| Crystal | Space group | Case | Method | Workfunction [eV] |
|---|---|---|---|---|
| (001) Y$_{6}$PtSe$_{2}$S$_{3}$ surface | #12 | Y-terminated, with Se beneath | r2SCAN | 3.4 |
| (11$\bar{2}$2) Hf$_{5}$Si$_{3}$N surface | #193 | Si-terminated, with 2 Hf beneath | r2SCAN | 3.8 |
| Tb-Al compound TbAl$_{4}$ | #74 | (001) surface, terminated by half a plane of Al, with TbAl beneath | r2SCAN | 4.1 |
| Ba-Ni-Al compound BaNi$_{2}$Al$_{5}$ | #71 | (011) surface, Al-terminated, with Ni beneath | r2SCAN | 4.2 |
| CePt$_{2}$B (cerium platinum boride) | #180 | (10$\bar{1}$0) surface, terminated by 2 Pt, with CeB beneath | r2SCAN | 4.0 |
| LaY$_{3}$As$_{4}$ (lanthanum yttrium arsenide) | #65 | (010) surface, Y$_{2}$As$_{2}$-terminated, with LaYAs$_{2}$ beneath | r2SCAN+rVV10 | 4.2 |
| (101) MoSi2-type Ti$_{2}$Zn surface | - | Ti-terminated, with Zn beneath | r2SCAN | 3.4 |
| La-Ni-Sn compound La$_{4}$NiSn$_{8}$ | #25 | (001) surface, terminated by 2 Sn, with La, Sn and Sn beneath | r2SCAN | 4.7 |
| BaZnSi (barium zinc silicide) | #194 | (10$\bar{1}$1) surface, Zn-terminated, with Si beneath | r2SCAN | 3.4 |
| Mn-Co compound MnCo | #221 | (111) surface, Co-terminated, with Mn beneath | r2SCAN | 4.0 |
| CuMnHfSe$_{4}$ (copper manganese hafnium selenide) | #74 | (110) surface, terminated by 0.5 Se (out of MnHfSe$_{4}$), with Cu beneath | r2SCAN | 5.5 |
| Pd$_{5}$SnP (palladium tin phosphide) | #123 | (100) surface, terminated by half a plane of Pd$_{2}$Sn, with Pd$_{3}$P beneath | r2SCAN | 4.3 |
| (100) pyrite-type platinum dinitride surface | - | N-terminated, with Pt beneath | r2SCAN | 4.8 |
| Pd$_{3}$Te$_{2}$ (palladium telluride) | #155 | (11$\bar{2}$0) surface, terminated by 2 Te, with 2 Pd beneath | r2SCAN | 5.1 |
| Mg$_{2}$Ni$_{3}$P (magnesium nickel phosphide) | #166 | (0001) surface, terminated by half a plane of P, with Mg beneath | r2SCAN | 3.4 |
| HoRu2SiC | Cmcm | (112) surface, ending in Ru over Si | r2SCAN | 4.2 |